First-principles data

According to r2SCAN, Mo replacing Al at the Σ9 (221) symmetric tilt boundary about [1-10] in CsCl-type NiAl (Al-site substitution at the site of greatest compression, GB area per solute 0.74 nm²) (remark: not checked against measurements) has a solute segregation energy, referenced to a substitutional site in bulk NiAl (negative values favour segregation) of -0.58 eV.